Computed values

* amorphous InGaZnO$_4$, In atom (with a share of the trapped electrons; neighbours O at 2.13, 2.15, 2.21, 2.40 and 2.43 Å; nearest metal In at 2.84 Å; 3.62 Å from the defect) at interstitial H (charge -1; as a hydroxyl; nearest metals Zn at 2.4 Å, Zn at 2.5 Å, In at 2.6 Å, Zn at 3.0 Å and Ga at 3.4 Å): LAK on r2SCAN geometries (remark: such values missed their lab check, which had only other elements; a learned potential made the glass; metals trap two of the electrons, and in HSE06 such forms are almost never as stable as charge +1) ¹¹⁵In nuclear quadrupole coupling constant (C_Q) 194 MHz, η$_Q$ 0.44